First-principles data

[HSE06] GaAs, arsenic vacancy, in its lowest form at each charge: minimum eigenvalue of the elastic dipole tensor P(q = +1), electron chemical potential at the VBM (positive for a defect that expands the host) = -9.8 eV, P2 (principal elastic dipole components ordered P1 ≤ P2 ≤ P3, positive = expansive), q = +1, EF = E_VBM = -0.4 eV, most positive principal value of the elastic dipole tensor for charge state +1, Fermi level pinned at the VBM (positive for an expansive defect) = 1.0 eV
[r2SCAN with HSE06 band edges] cubic BAs, interstitial tantalum (remark: a lower state may be missing; spin-orbit coupling matters here, and is left out; less sure for a partly filled d or f shell; a charge may not be stable): trap level Et − Ev (+/2+) = 0.10 eV, trap depth Ec − Et (+/2+) = 1.72 eV
[r2SCAN] amorphous Ga-Zn mixed oxide with a molar Ga-to-Zn ratio of 5:1, Ga atom (with a share of the trapped electrons; neighbours O at 1.90, 1.98 and 1.98 Å; nearest metal Ga at 2.58 Å; 1.62 Å from the defect) at an O vacancy (charge 0; the missing O was bonded to 2 Ga and 1 Zn; nearest metals Ga at 1.6 Å, Ga at 1.8 Å, Zn at 2.5 Å, Ga at 3.0 Å and Ga at 3.3 Å) (remark: not checked against measurements; a learned potential made the glass; with the core hole its sign may differ): initial-state Ga 1s binding energy relative to the average for gallium in the defect-free film = 0.28 eV, Ga 1s BE shift (initial state only, same atom, defective minus pristine) = -0.01 eV
[optB88-vdW//rev-vdW-DF2] CHC(CF3)O* → CC(CF3)O* + H* on Ir(111) (remark: the same calculation in rev-vdW-DF2 missed its lab check): intrinsic activation energy of the surface step, from the adsorbed reactant = 0.71 eV
[LAK on r2SCAN geometries] non-crystalline In–Ga–Zn oxide with [In]:[Ga]:[Zn] = 1:2:1, Ga atom (bonded to 4 O; 3.05 Å from the defect) at interstitial H (charge -1; as a hydroxyl; nearest metals Ga at 2.4 Å, In at 2.5 Å, Ga at 3.0 Å, In at 3.3 Å and Ga at 3.3 Å) (remark: such values missed their lab check; a learned potential made the glass; metals trap two of the electrons, and in HSE06 such forms are almost never as stable as charge +1; includes a lasting rearrangement of the glass): NQCC C_Q for Ga-71 = -5.0 MHz
[CCSD(T)//ωB97X-D3(BJ)] the gas-phase dissociative ionization e⁻ + GeS → Ge⁺ + S + 2 e⁻ (remark: not checked against measurements): 0 K thermochemical threshold energy = 13.38 eV
[transition-state theory on r2SCAN+rVV10] amorphous Al2O3 with 7.2 OH per nm², MoO2Cl2 adsorbed on a full inhibitor layer of tris(dimethylamino)(methyl)silane (bound by SiMe(NMe2)3 + H* → SiC5H15N2* + C2H7N; 1.8 per nm²), less one molecule per cell,, 1.11 nm² cell (remark: not checked against measurements; one patch of a glass that a learned potential made; the slab has a lower form; with estimated vibrations): Arrhenius activation energy of molecular desorption at 400 °C = 1.49 eV, log10(ν_des / s⁻¹) for desorption of the intact molecule at 400 °C = 17.9, log10 of the molecular desorption rate constant in s⁻¹ at 250 °C = 3.5, log10 of the molecular desorption rate constant in s⁻¹ at 400 °C = 6.7, log10 of the molecular desorption rate constant in s⁻¹ at 550 °C = 8.7
[PBEsol on HSE06 geometries] bixbyite In2O3 (space group Ia-3), yttrium at the indium position, charge +1, spin 1/2, on the In site with 6 O at a mean 2.19 Å, about C2 symmetry, nucleus: In with 6 O at 2.15 to 2.18 Å, 2.15 Å from the atom with the most spin (remark: the isotropic part lacks core polarization): Fermi contact hyperfine parameter a of ¹¹⁵In = -135 MHz, ¹¹⁵In dipolar hyperfine coupling T (A∥ = A_iso + 2T) = -2.43 MHz